## monoclinic HfO2 (P21/c), Al on Hf's site next to W on Hf's site, charge 0, spin 1/2, about C1 symmetry, nucleus: Hf with 7 O at 2.02 to 2.24 Å, 3.38 Å from the atom with the most spin
DD-PBE0 on HSE06 geometries results
remark: hardly checked against measurements for such a metal; the isotropic part lacks core polarization
isotropic component of the ¹⁷⁷Hf hyperfine tensor: 30.4 MHz
dipolar ¹⁷⁷Hf hyperfine coupling constant T (A∥ = a_iso + 2T): 1.07 MHz